First-principles data

| Crystal | System | Theory | Remark | Activation energy from the adsorbed state [eV] | Transition-state energy relative to the separated reactants [eV] |
|---|---|---|---|---|---|
| (101)-oriented alpha-cristobalite SiO2 with a silanol number of 4.9 OH/nm2 (all single silanols) | reaction Ga-O-H* + SiH(NMe2)3 → Ga-O-SiH(NMe2)2* + HNMe2 (next cycle's ligand exchange; following O-H* + GaMe3 → O-GaMe2* + CH4 and then O-GaMe2* + H2O → O-GaMe(OH)* + CH4 and then O-GaMe(OH)* + H2O → O-Ga(OH)2* + CH4; the grafted Ga is bonded to one O and one OH of the surface), periodic cell with a 1.63 nm² cross section | rev-vdW-DF2//r2SCAN+rVV10 | r2SCAN+rVV10 missed its lab check on barriers; a barrierless path may exist; a higher saddle may lie on the way; a lower path may exist; the starting surface has a lower form | 0.79 | -0.42 |